Relaxed structures from a DFT study of Ga at the coincidence interface of Mo(110) with Ru(0001)

They can include metastable forms and reference structures, such as a clean host or a free molecule. Learned potentials proposed many of the starting structures, and made any amorphous part.

A periodic cell (GaMo89Ru64), relaxed in r2SCAN with the first 31 atoms held:
154
Lattice="-5.4571 -7.7175 0 11.8238 -2.5725 0 -0.0549 -0.0776 21.9907" pbc="T T T"
Ru -0.762 -8.306 18.39
Ru -5.352 -7.652 18.4
Ru 6.519 -7.525 18.443
Ru 1.784 -7.045 18.424
Ru 4.373 -6.079 18.427
Ru -0.421 -5.485 18.424
Ru 6.842 -4.699 18.4
Ru 9.372 -3.754 18.443
Ru 4.514 -3.25 18.439
Ru -0.374 -2.723 18.427
Ru 2.247 -1.646 18.439
Ru 4.053 -8.742 18.524
Ru -2.884 -6.584 18.488
Ru 9.046 -6.485 18.524
Ru 7.026 -2.016 18.488
Ru 2.083 -4.283 18.559
Mo -3.232 -7.916 20.695
Mo 2.267 -7.928 20.73
Mo 4.991 -7.882 20.741
Mo 7.729 -7.918 20.704
Mo -0.415 -7.815 20.73
Mo 1.317 -5.367 20.724
Mo 6.768 -5.431 20.709
Mo -1.415 -5.324 20.73
Mo 4.039 -5.251 20.724
Mo 9.545 -5.314 20.741
Mo 0.518 -2.761 20.724
Mo 5.887 -2.788 20.695
Mo 11.262 -2.821 20.709
Mo 3.181 -2.73 20.727
Mo 8.598 -2.744 20.704
Mo 1.388 -9.131 0.947
Mo -2.256 -6.555 0.946
Mo 4.11 -9.137 0.958
Mo 6.838 -9.139 0.952
Mo 3.205 -6.551 0.962
Mo 5.931 -6.563 0.964
Mo 8.655 -6.562 0.958
Mo 0.483 -6.549 0.979
Mo -0.428 -3.981 0.961
Mo 2.3 -3.977 0.969
Mo 5.029 -3.981 0.951
Mo 7.745 -3.993 0.952
Mo 10.475 -3.989 0.965
Mo 1.387 -1.404 0.952
Mo 4.122 -1.4 0.952
Mo -3.172 -7.856 3.182
Mo -0.44 -7.853 3.178
Mo 2.289 -7.858 3.183
Mo 5.015 -7.857 3.186
Mo 7.741 -7.86 3.181
Mo -1.355 -5.282 3.183
Mo 1.379 -5.282 3.18
Mo 4.109 -5.281 3.185
Mo 6.834 -5.288 3.176
Mo 9.562 -5.285 3.187
Mo 0.469 -2.707 3.185
Mo 3.199 -2.706 3.18
Mo 5.927 -2.712 3.181
Mo 8.65 -2.714 3.182
Mo 11.378 -2.714 3.176
Mo 1.372 -9.157 5.406
Mo 4.098 -9.157 5.408
Mo 6.833 -9.164 5.422
Mo -2.272 -6.579 5.404
Mo 0.465 -6.576 5.397
Mo 3.189 -6.578 5.414
Mo 5.916 -6.587 5.414
Mo 8.643 -6.582 5.409
Mo -0.445 -4.008 5.414
Mo 2.28 -4.008 5.405
Mo 5.017 -4.014 5.404
Mo 7.726 -4.007 5.422
Mo 10.462 -4.013 5.413
Mo 1.363 -1.43 5.407
Mo 4.101 -1.435 5.395
Mo -0.452 -7.865 7.586
Mo 2.277 -7.885 7.637
Mo 4.992 -7.881 7.629
Mo 7.731 -7.886 7.636
Mo -1.371 -5.307 7.636
Mo 1.361 -5.311 7.627
Mo 4.09 -5.311 7.644
Mo 6.822 -5.322 7.64
Mo 9.549 -5.316 7.627
Mo 3.168 -2.76 7.59
Mo 0.448 -2.737 7.645
Mo 8.637 -2.737 7.637
Mo 11.351 -2.737 7.643
Mo -3.166 -7.906 7.661
Mo 5.881 -2.725 7.662
Ga 4.116 -1.418 9.7
Mo 6.812 -9.204 9.849
Mo 0.402 -6.67 9.835
Mo 7.699 -4.041 9.85
Mo 1.398 -9.239 9.883
Mo 4.091 -9.123 9.875
Mo 5.908 -6.704 9.861
Mo -2.357 -6.589 9.886
Mo 8.679 -6.579 9.87
Mo 3.153 -6.536 9.867
Mo 4.996 -4.059 9.878
Mo 10.356 -4.066 9.864
Mo -0.394 -4.035 9.865
Mo 2.275 -4.017 9.892
Mo 1.329 -1.467 9.876
Ru 1.16 -5.584 12.024
Ru 0.837 -8.268 12.147
Ru -3.869 -7.836 12.113
Ru 8.087 -7.754 12.054
Ru -1.26 -6.78 12.148
Ru 3.656 -4.572 12.127
Ru 6.168 -3.357 12.111
Ru 1.28 -2.896 12.124
Ru 8.63 -2.349 12.058
Ru 3.81 -1.832 12.129
Ru 5.664 -8.848 12.161
Ru 3.423 -7.323 12.171
Ru 5.881 -5.98 12.187
Ru 8.404 -5 12.161
Ru -1.234 -4.025 12.168
Ru -0.791 -1.26 12.191
Ru -0.72 -8.244 14.227
Ru 1.815 -7.059 14.23
Ru -0.448 -5.459 14.23
Ru 4.539 -3.243 14.221
Ru 2.24 -1.618 14.22
Ru 6.39 -10.248 14.261
Ru 4.071 -8.732 14.288
Ru 6.569 -7.533 14.251
Ru -2.935 -6.575 14.25
Ru 9.047 -6.463 14.288
Ru 4.306 -5.98 14.257
Ru 6.845 -4.783 14.258
Ru 2.051 -4.327 14.26
Ru 9.344 -3.708 14.252
Ru -0.259 -2.75 14.258
Ru 7.05 -2.059 14.251
Ru 5.65 -8.832 16.344
Ru 0.876 -8.35 16.327
Ru -3.822 -7.886 16.298
Ru 8.144 -7.75 16.327
Ru -1.352 -6.774 16.326
Ru 5.919 -6.08 16.339
Ru 1.147 -5.605 16.291
Ru 8.426 -5.009 16.344
Ru 3.631 -4.545 16.33
Ru 6.111 -3.333 16.296
Ru 1.318 -2.91 16.33
Ru 8.615 -2.294 16.328
Ru 3.812 -1.834 16.306
Ru -0.893 -1.264 16.34
Ru 3.372 -7.279 16.353
Ru -1.174 -4.064 16.352

A periodic cell (GaMo89Ru64), relaxed in r2SCAN with the first 31 atoms held:
154
Lattice="-5.4571 -7.7175 0 11.8238 -2.5725 0 -0.0549 -0.0776 21.9907" pbc="T T T"
Ru -0.762 -8.306 18.39
Ru -5.352 -7.652 18.4
Ru 6.519 -7.525 18.443
Ru 1.784 -7.045 18.424
Ru 4.373 -6.079 18.427
Ru -0.421 -5.485 18.424
Ru 6.842 -4.699 18.4
Ru 9.372 -3.754 18.443
Ru 4.514 -3.25 18.439
Ru -0.374 -2.723 18.427
Ru 2.247 -1.646 18.439
Ru 4.053 -8.742 18.524
Ru -2.884 -6.584 18.488
Ru 9.046 -6.485 18.524
Ru 7.026 -2.016 18.488
Ru 2.083 -4.283 18.559
Mo -3.232 -7.916 20.695
Mo 2.267 -7.928 20.73
Mo 4.991 -7.882 20.741
Mo 7.729 -7.918 20.704
Mo -0.415 -7.815 20.73
Mo 1.317 -5.367 20.724
Mo 6.768 -5.431 20.709
Mo -1.415 -5.324 20.73
Mo 4.039 -5.251 20.724
Mo 9.545 -5.314 20.741
Mo 0.518 -2.761 20.724
Mo 5.887 -2.788 20.695
Mo 11.262 -2.821 20.709
Mo 3.181 -2.73 20.727
Mo 8.598 -2.744 20.704
Mo 1.408 -9.119 0.949
Mo -2.232 -6.545 0.945
Mo 4.132 -9.124 0.958
Mo 6.86 -9.126 0.951
Mo 8.677 -6.55 0.957
Mo 0.504 -6.538 0.98
Mo 3.223 -6.539 0.965
Mo 5.95 -6.548 0.961
Mo -0.404 -3.972 0.963
Mo 2.322 -3.966 0.969
Mo 5.051 -3.969 0.953
Mo 7.765 -3.979 0.951
Mo 10.498 -3.977 0.965
Mo 1.409 -1.393 0.951
Mo 4.143 -1.389 0.953
Mo -3.127 -7.833 3.183
Mo -0.395 -7.83 3.183
Mo 2.33 -7.833 3.184
Mo 5.055 -7.833 3.185
Mo 7.784 -7.835 3.171
Mo -1.31 -5.257 3.183
Mo 1.424 -5.258 3.188
Mo 4.149 -5.256 3.187
Mo 6.873 -5.262 3.178
Mo 9.604 -5.26 3.182
Mo 0.516 -2.685 3.181
Mo 3.243 -2.683 3.182
Mo 5.967 -2.686 3.185
Mo 8.689 -2.687 3.179
Mo 11.421 -2.691 3.173
Mo 1.442 -9.124 5.425
Mo 4.155 -9.115 5.404
Mo 6.891 -9.117 5.399
Mo -2.206 -6.546 5.407
Mo 0.527 -6.546 5.415
Mo 3.254 -6.542 5.419
Mo 5.978 -6.547 5.413
Mo 8.703 -6.549 5.396
Mo -0.378 -3.976 5.406
Mo 2.341 -3.966 5.428
Mo 5.073 -3.973 5.413
Mo 7.793 -3.97 5.409
Mo 10.526 -3.976 5.389
Mo 1.438 -1.403 5.404
Mo 4.165 -1.398 5.418
Mo -3.096 -7.832 7.638
Mo -0.375 -7.826 7.621
Mo 2.36 -7.83 7.648
Mo 5.077 -7.832 7.635
Mo 7.817 -7.831 7.623
Mo -1.285 -5.254 7.633
Mo 1.452 -5.258 7.639
Mo 6.899 -5.265 7.639
Mo 9.622 -5.283 7.583
Mo 3.277 -2.683 7.649
Mo 5.987 -2.684 7.648
Mo 11.459 -2.665 7.583
Mo 4.177 -5.26 7.651
Mo 0.52 -2.669 7.654
Mo 8.75 -2.709 7.665
Ga 10.521 -3.993 9.689
Mo 6.892 -9.162 9.842
Mo 0.508 -6.582 9.833
Mo 1.471 -9.164 9.871
Mo 4.171 -9.083 9.895
Mo 6.04 -6.651 9.854
Mo -2.256 -6.532 9.861
Mo 3.29 -6.482 9.888
Mo 8.774 -6.492 9.868
Mo -0.304 -3.971 9.876
Mo 2.346 -3.973 9.889
Mo 5.068 -4.006 9.884
Mo 7.785 -3.972 9.859
Mo 1.482 -1.429 9.873
Mo 4.244 -1.313 9.862
Ru 8.067 -7.75 12.019
Ru 5.653 -8.842 12.144
Ru 0.797 -8.307 12.149
Ru -3.907 -7.829 12.106
Ru -1.312 -6.821 12.147
Ru 1.129 -5.587 12.061
Ru 3.619 -4.572 12.141
Ru 6.152 -3.361 12.116
Ru 1.247 -2.904 12.121
Ru 8.571 -2.325 12.076
Ru -0.902 -1.291 12.15
Ru 3.339 -7.348 12.183
Ru 5.796 -6.002 12.187
Ru 8.348 -5.001 12.16
Ru -1.262 -4.088 12.161
Ru 3.711 -1.917 12.153
Ru 6.348 -10.272 14.215
Ru -0.755 -8.266 14.236
Ru 6.546 -7.539 14.243
Ru 1.77 -7.063 14.24
Ru -2.958 -6.585 14.238
Ru -0.472 -5.477 14.231
Ru 9.308 -3.715 14.234
Ru -0.298 -2.759 14.227
Ru 2.188 -1.618 14.248
Ru 4.055 -8.731 14.289
Ru 9.028 -6.469 14.286
Ru 4.264 -5.997 14.265
Ru 6.812 -4.802 14.254
Ru 2.028 -4.323 14.265
Ru 4.527 -3.266 14.252
Ru 7.024 -2.059 14.252
Ru 5.645 -8.844 16.333
Ru 0.858 -8.358 16.334
Ru -3.852 -7.878 16.295
Ru 8.131 -7.753 16.319
Ru -1.372 -6.782 16.33
Ru 5.902 -6.09 16.342
Ru 1.13 -5.603 16.298
Ru 8.413 -5.01 16.34
Ru 3.612 -4.556 16.34
Ru -1.186 -4.063 16.342
Ru 10.912 -3.841 16.334
Ru 6.107 -3.34 16.302
Ru 1.289 -2.915 16.329
Ru 8.604 -2.301 16.32
Ru 3.793 -1.838 16.308
Ru 3.357 -7.285 16.354

A periodic cell (GaMo89Ru64), relaxed in r2SCAN with the first 31 atoms held:
154
Lattice="-5.4571 -7.7175 0 11.8238 -2.5725 0 -0.0549 -0.0776 21.9907" pbc="T T T"
Ru -0.762 -8.306 18.39
Ru -5.352 -7.652 18.4
Ru 6.519 -7.525 18.443
Ru 1.784 -7.045 18.424
Ru 4.373 -6.079 18.427
Ru -0.421 -5.485 18.424
Ru 6.842 -4.699 18.4
Ru 9.372 -3.754 18.443
Ru 4.514 -3.25 18.439
Ru -0.374 -2.723 18.427
Ru 2.247 -1.646 18.439
Ru 4.053 -8.742 18.524
Ru -2.884 -6.584 18.488
Ru 9.046 -6.485 18.524
Ru 7.026 -2.016 18.488
Ru 2.083 -4.283 18.559
Mo -3.232 -7.916 20.695
Mo 2.267 -7.928 20.73
Mo 4.991 -7.882 20.741
Mo 7.729 -7.918 20.704
Mo -0.415 -7.815 20.73
Mo 1.317 -5.367 20.724
Mo 6.768 -5.431 20.709
Mo -1.415 -5.324 20.73
Mo 4.039 -5.251 20.724
Mo 9.545 -5.314 20.741
Mo 0.518 -2.761 20.724
Mo 5.887 -2.788 20.695
Mo 11.262 -2.821 20.709
Mo 3.181 -2.73 20.727
Mo 8.598 -2.744 20.704
Mo 1.396 -9.117 0.949
Mo -2.247 -6.541 0.948
Mo 5.04 -3.969 0.949
Mo 4.119 -9.123 0.958
Mo 6.847 -9.125 0.954
Mo 0.491 -6.536 0.983
Mo 3.211 -6.535 0.965
Mo 5.939 -6.549 0.967
Mo 8.664 -6.548 0.958
Mo -0.417 -3.969 0.964
Mo 2.308 -3.962 0.971
Mo 7.753 -3.977 0.953
Mo 10.486 -3.975 0.966
Mo 1.394 -1.388 0.95
Mo 4.13 -1.388 0.953
Mo -3.149 -7.829 3.187
Mo -0.42 -7.821 3.181
Mo 2.308 -7.829 3.182
Mo 5.03 -7.829 3.185
Mo 7.761 -7.832 3.181
Mo -1.337 -5.252 3.181
Mo 1.398 -5.252 3.191
Mo 6.851 -5.26 3.179
Mo 9.581 -5.258 3.185
Mo 4.124 -5.25 3.189
Mo 0.491 -2.681 3.19
Mo 3.219 -2.676 3.176
Mo 5.941 -2.679 3.188
Mo 8.669 -2.685 3.18
Mo 11.395 -2.686 3.179
Mo 1.398 -9.113 5.408
Mo 4.115 -9.106 5.419
Mo 6.853 -9.116 5.406
Mo -2.241 -6.539 5.411
Mo 0.489 -6.537 5.402
Mo 3.218 -6.536 5.417
Mo 5.942 -6.542 5.41
Mo 8.682 -6.547 5.419
Mo -0.421 -3.963 5.414
Mo 2.31 -3.963 5.423
Mo 5.034 -3.966 5.413
Mo 7.76 -3.969 5.407
Mo 10.49 -3.97 5.412
Mo 1.397 -1.394 5.412
Mo 4.123 -1.396 5.413
Mo -3.155 -7.824 7.642
Mo -0.418 -7.829 7.607
Mo 5.039 -7.831 7.622
Mo 7.758 -7.827 7.626
Mo 6.851 -5.261 7.633
Mo 9.577 -5.253 7.62
Mo 1.411 -5.228 7.628
Mo 4.137 -5.248 7.65
Mo 0.49 -2.67 7.65
Mo 3.229 -2.66 7.649
Mo 5.946 -2.681 7.642
Mo 8.671 -2.685 7.628
Mo 11.395 -2.687 7.635
Mo 2.288 -7.797 7.668
Mo -1.299 -5.261 7.668
Mo 6.842 -9.144 9.845
Ga 0.438 -6.609 9.843
Mo 7.737 -3.986 9.843
Mo 1.431 -9.205 9.862
Mo 4.127 -9.064 9.866
Mo 5.966 -6.634 9.862
Mo -2.341 -6.538 9.857
Mo 3.25 -6.472 9.855
Mo 8.716 -6.519 9.866
Mo 2.306 -3.968 9.882
Mo 5.017 -3.976 9.89
Mo 10.397 -3.985 9.862
Mo -0.371 -3.914 9.854
Mo 1.394 -1.414 9.89
Mo 4.211 -1.268 9.864
Ru 8.083 -7.766 12.027
Ru 1.158 -5.586 12.044
Ru 8.621 -2.358 12.028
Ru 0.83 -8.333 12.133
Ru -3.889 -7.844 12.118
Ru -1.319 -6.811 12.131
Ru 3.638 -4.601 12.13
Ru 6.171 -3.382 12.117
Ru 1.261 -2.92 12.128
Ru 5.665 -8.874 12.158
Ru 3.39 -7.341 12.169
Ru 5.853 -6.004 12.196
Ru 8.378 -5.008 12.156
Ru -1.238 -4.068 12.168
Ru 3.746 -1.925 12.152
Ru -0.801 -1.296 12.197
Ru -0.734 -8.266 14.219
Ru 6.56 -7.547 14.247
Ru 1.792 -7.073 14.218
Ru -2.933 -6.59 14.229
Ru -0.453 -5.485 14.219
Ru 2.037 -4.346 14.244
Ru 9.334 -3.721 14.246
Ru 4.538 -3.278 14.25
Ru 7.036 -2.063 14.23
Ru 2.209 -1.631 14.249
Ru 6.377 -10.264 14.265
Ru 4.068 -8.744 14.284
Ru 9.038 -6.469 14.283
Ru 4.295 -6.002 14.265
Ru 6.836 -4.801 14.264
Ru -0.276 -2.769 14.265
Ru 5.646 -8.839 16.343
Ru 0.867 -8.359 16.325
Ru -3.827 -7.882 16.302
Ru 8.14 -7.759 16.319
Ru 3.363 -7.288 16.344
Ru -1.357 -6.787 16.324
Ru 5.914 -6.092 16.344
Ru 1.14 -5.614 16.288
Ru 8.423 -5.016 16.344
Ru 3.618 -4.559 16.332
Ru -1.18 -4.076 16.343
Ru 10.921 -3.844 16.344
Ru 6.115 -3.337 16.3
Ru 1.309 -2.927 16.332
Ru 8.608 -2.303 16.319
Ru 3.81 -1.838 16.303

A periodic cell (GaMo89Ru64), relaxed in r2SCAN with the first 31 atoms held:
154
Lattice="-5.4571 -7.7175 0 11.8238 -2.5725 0 -0.0549 -0.0776 21.9907" pbc="T T T"
Ru -0.762 -8.306 18.39
Ru -5.352 -7.652 18.4
Ru 6.519 -7.525 18.443
Ru 1.784 -7.045 18.424
Ru 4.373 -6.079 18.427
Ru -0.421 -5.485 18.424
Ru 6.842 -4.699 18.4
Ru 9.372 -3.754 18.443
Ru 4.514 -3.25 18.439
Ru -0.374 -2.723 18.427
Ru 2.247 -1.646 18.439
Ru 4.053 -8.742 18.524
Ru -2.884 -6.584 18.488
Ru 9.046 -6.485 18.524
Ru 7.026 -2.016 18.488
Ru 2.083 -4.283 18.559
Mo -3.232 -7.916 20.695
Mo 2.267 -7.928 20.73
Mo 4.991 -7.882 20.741
Mo 7.729 -7.918 20.704
Mo -0.415 -7.815 20.73
Mo 1.317 -5.367 20.724
Mo 6.768 -5.431 20.709
Mo -1.415 -5.324 20.73
Mo 4.039 -5.251 20.724
Mo 9.545 -5.314 20.741
Mo 0.518 -2.761 20.724
Mo 5.887 -2.788 20.695
Mo 11.262 -2.821 20.709
Mo 3.181 -2.73 20.727
Mo 8.598 -2.744 20.704
Mo 1.394 -9.117 0.949
Mo 6.843 -9.123 0.949
Mo -2.249 -6.543 0.949
Mo 4.13 -1.389 0.948
Mo 4.117 -9.124 0.958
Mo 0.489 -6.536 0.979
Mo 3.209 -6.536 0.965
Mo 5.938 -6.549 0.965
Mo 8.662 -6.548 0.956
Mo -0.419 -3.97 0.965
Mo 2.306 -3.964 0.97
Mo 5.034 -3.967 0.952
Mo 7.751 -3.978 0.951
Mo 10.483 -3.975 0.963
Mo 1.395 -1.39 0.952
Mo -3.154 -7.83 3.177
Mo -0.426 -7.824 3.182
Mo 2.302 -7.829 3.183
Mo 5.025 -7.829 3.186
Mo 7.757 -7.833 3.18
Mo -1.339 -5.253 3.183
Mo 1.395 -5.255 3.188
Mo 4.121 -5.253 3.185
Mo 6.845 -5.259 3.175
Mo 9.575 -5.257 3.181
Mo 0.484 -2.68 3.186
Mo 3.212 -2.679 3.184
Mo 5.938 -2.683 3.186
Mo 8.664 -2.687 3.18
Mo 11.394 -2.688 3.178
Mo 1.389 -9.114 5.409
Mo 4.117 -9.114 5.406
Mo 6.847 -9.12 5.407
Mo -2.249 -6.545 5.404
Mo 0.486 -6.542 5.41
Mo 3.201 -6.531 5.429
Mo 5.934 -6.544 5.408
Mo 8.662 -6.541 5.402
Mo -0.425 -3.967 5.399
Mo 2.304 -3.967 5.421
Mo 5.028 -3.97 5.408
Mo 7.757 -3.974 5.415
Mo 10.48 -3.97 5.408
Mo 1.393 -1.393 5.406
Mo 4.12 -1.393 5.419
Mo -3.159 -7.831 7.643
Mo -0.426 -7.825 7.621
Mo 2.309 -7.827 7.639
Mo 5.026 -7.834 7.626
Mo 7.751 -7.837 7.62
Mo -1.346 -5.27 7.608
Mo 4.127 -5.257 7.646
Mo 6.834 -5.263 7.629
Mo 9.586 -5.278 7.628
Mo 0.483 -2.653 7.619
Mo 3.219 -2.677 7.646
Mo 5.934 -2.68 7.647
Mo 8.656 -2.678 7.63
Mo 11.383 -2.687 7.632
Mo 1.36 -5.227 7.669
Mo 6.851 -9.149 9.841
Mo 0.47 -6.603 9.844
Mo 8.676 -6.52 9.831
Ga -0.359 -3.953 9.791
Mo 7.74 -3.994 9.836
Mo 1.411 -9.167 9.872
Mo 4.132 -9.083 9.866
Mo 5.967 -6.648 9.863
Mo -2.297 -6.519 9.871
Mo 3.208 -6.48 9.87
Mo 2.349 -3.978 9.887
Mo 5.012 -3.976 9.888
Mo 10.366 -3.977 9.864
Mo 1.376 -1.447 9.886
Mo 4.174 -1.297 9.856
Ru 8.083 -7.754 12.028
Ru 8.632 -2.361 12.039
Ru -3.881 -7.837 12.115
Ru -1.293 -6.83 12.145
Ru 1.17 -5.624 12.058
Ru 3.64 -4.589 12.142
Ru -1.229 -4.056 12.134
Ru 6.177 -3.366 12.109
Ru 1.267 -2.908 12.123
Ru 5.669 -8.869 12.151
Ru 0.812 -8.313 12.158
Ru 3.383 -7.356 12.161
Ru 5.854 -6 12.194
Ru 8.393 -5.012 12.15
Ru 3.759 -1.928 12.158
Ru -0.804 -1.28 12.204
Ru -0.736 -8.271 14.235
Ru 6.564 -7.542 14.245
Ru 1.798 -7.07 14.231
Ru -2.936 -6.59 14.237
Ru -0.45 -5.477 14.212
Ru 7.048 -2.068 14.248
Ru 2.211 -1.636 14.242
Ru 6.38 -10.26 14.26
Ru 4.07 -8.744 14.284
Ru 4.293 -6.004 14.262
Ru 6.841 -4.801 14.254
Ru 2.049 -4.337 14.268
Ru -2.762 -3.906 14.258
Ru 9.338 -3.718 14.252
Ru 4.549 -3.277 14.257
Ru -0.273 -2.773 14.25
Ru 5.649 -8.838 16.343
Ru 0.87 -8.361 16.33
Ru -3.827 -7.885 16.3
Ru 8.144 -7.751 16.312
Ru -1.357 -6.78 16.322
Ru 5.916 -6.09 16.34
Ru 1.139 -5.612 16.292
Ru 8.425 -5.021 16.335
Ru 3.624 -4.561 16.339
Ru -1.178 -4.075 16.347
Ru 6.121 -3.342 16.302
Ru 1.305 -2.922 16.334
Ru 8.615 -2.302 16.325
Ru 3.805 -1.845 16.31
Ru -0.898 -1.274 16.337
Ru 3.368 -7.29 16.35

A periodic cell (GaMo89Ru64), relaxed in r2SCAN with the first 31 atoms held:
154
Lattice="-5.4571 -7.7175 0 11.8238 -2.5725 0 -0.0549 -0.0776 21.9907" pbc="T T T"
Ru -0.762 -8.306 18.39
Ru -5.352 -7.652 18.4
Ru 6.519 -7.525 18.443
Ru 1.784 -7.045 18.424
Ru 4.373 -6.079 18.427
Ru -0.421 -5.485 18.424
Ru 6.842 -4.699 18.4
Ru 9.372 -3.754 18.443
Ru 4.514 -3.25 18.439
Ru -0.374 -2.723 18.427
Ru 2.247 -1.646 18.439
Ru 4.053 -8.742 18.524
Ru -2.884 -6.584 18.488
Ru 9.046 -6.485 18.524
Ru 7.026 -2.016 18.488
Ru 2.083 -4.283 18.559
Mo -3.232 -7.916 20.695
Mo 2.267 -7.928 20.73
Mo 4.991 -7.882 20.741
Mo 7.729 -7.918 20.704
Mo -0.415 -7.815 20.73
Mo 1.317 -5.367 20.724
Mo 6.768 -5.431 20.709
Mo -1.415 -5.324 20.73
Mo 4.039 -5.251 20.724
Mo 9.545 -5.314 20.741
Mo 0.518 -2.761 20.724
Mo 5.887 -2.788 20.695
Mo 11.262 -2.821 20.709
Mo 3.181 -2.73 20.727
Mo 8.598 -2.744 20.704
Mo -2.249 -6.54 0.948
Mo 1.393 -9.116 0.951
Mo 4.117 -9.121 0.958
Mo 6.846 -9.124 0.951
Mo 0.492 -6.536 0.977
Mo 3.208 -6.533 0.966
Mo 5.939 -6.548 0.966
Mo 8.66 -6.544 0.955
Mo -0.419 -3.969 0.965
Mo 2.306 -3.961 0.971
Mo 5.035 -3.965 0.952
Mo 7.751 -3.976 0.953
Mo 10.483 -3.973 0.964
Mo 1.395 -1.39 0.955
Mo 4.128 -1.386 0.953
Mo -3.154 -7.828 3.186
Mo -0.427 -7.82 3.184
Mo 2.304 -7.827 3.186
Mo 5.026 -7.827 3.183
Mo 7.757 -7.831 3.183
Mo 6.843 -5.255 3.178
Mo 9.579 -5.255 3.186
Mo -1.339 -5.25 3.176
Mo 1.394 -5.247 3.191
Mo 4.123 -5.248 3.184
Mo 0.485 -2.674 3.187
Mo 3.216 -2.675 3.182
Mo 5.936 -2.678 3.186
Mo 8.664 -2.683 3.181
Mo 11.391 -2.684 3.174
Mo 1.391 -9.109 5.408
Mo 4.127 -9.116 5.417
Mo 6.845 -9.111 5.406
Mo -2.245 -6.535 5.408
Mo 0.482 -6.533 5.412
Mo 3.212 -6.532 5.413
Mo 5.934 -6.538 5.41
Mo 8.665 -6.537 5.405
Mo -0.428 -3.965 5.41
Mo 2.307 -3.96 5.418
Mo 5.021 -3.957 5.425
Mo 7.751 -3.964 5.407
Mo 10.483 -3.965 5.412
Mo 1.39 -1.389 5.401
Mo 4.123 -1.389 5.422
Mo -3.145 -7.808 7.632
Mo -0.418 -7.812 7.621
Mo 2.305 -7.814 7.636
Mo 5.021 -7.821 7.62
Mo 7.756 -7.823 7.624
Mo 6.845 -5.259 7.633
Mo 9.565 -5.252 7.618
Mo -1.337 -5.238 7.632
Mo 1.401 -5.238 7.633
Mo 4.125 -5.247 7.648
Mo 0.47 -2.682 7.632
Mo 5.941 -2.677 7.647
Mo 8.652 -2.672 7.63
Mo 11.412 -2.697 7.661
Mo 3.189 -2.643 7.682
Mo 6.841 -9.105 9.825
Mo 0.456 -6.552 9.832
Mo 7.724 -3.983 9.843
Mo 1.418 -9.149 9.869
Mo 4.14 -9.07 9.864
Mo 5.965 -6.638 9.858
Mo -2.303 -6.527 9.855
Mo 3.208 -6.474 9.877
Mo 8.699 -6.517 9.862
Mo 2.307 -3.99 9.886
Mo 4.996 -3.965 9.886
Mo 10.334 -3.98 9.862
Mo -0.363 -3.915 9.866
Ga 1.36 -1.425 9.866
Mo 4.218 -1.281 9.864
Ru 8.07 -7.768 12.027
Ru 8.625 -2.363 12.025
Ru 0.816 -8.301 12.15
Ru -3.864 -7.866 12.098
Ru -1.298 -6.823 12.149
Ru 1.161 -5.61 12.055
Ru 3.643 -4.588 12.14
Ru 6.179 -3.371 12.11
Ru 1.29 -2.901 12.125
Ru 5.668 -8.879 12.155
Ru 3.383 -7.357 12.167
Ru 5.856 -6.003 12.193
Ru 8.381 -5.016 12.157
Ru -1.248 -4.088 12.161
Ru 3.774 -1.938 12.157
Ru -0.835 -1.298 12.19
Ru -0.73 -8.269 14.24
Ru -5.44 -7.695 14.25
Ru 6.558 -7.546 14.244
Ru 1.799 -7.073 14.234
Ru -2.945 -6.596 14.223
Ru -0.452 -5.487 14.225
Ru 9.341 -3.724 14.239
Ru -0.27 -2.777 14.248
Ru 7.043 -2.067 14.244
Ru 2.216 -1.627 14.239
Ru 4.069 -8.745 14.287
Ru 9.042 -6.479 14.283
Ru 4.292 -6.003 14.261
Ru 6.837 -4.801 14.262
Ru 2.04 -4.327 14.255
Ru 4.55 -3.28 14.256
Ru 5.649 -8.843 16.339
Ru 0.873 -8.361 16.332
Ru -3.829 -7.886 16.298
Ru 8.14 -7.761 16.316
Ru -1.361 -6.785 16.323
Ru 5.913 -6.09 16.343
Ru 1.143 -5.609 16.294
Ru 8.425 -5.017 16.341
Ru 3.623 -4.562 16.336
Ru -1.177 -4.072 16.344
Ru 6.12 -3.341 16.305
Ru 1.306 -2.918 16.333
Ru 8.614 -2.305 16.32
Ru 3.805 -1.843 16.302
Ru -0.898 -1.276 16.332
Ru 3.367 -7.29 16.351
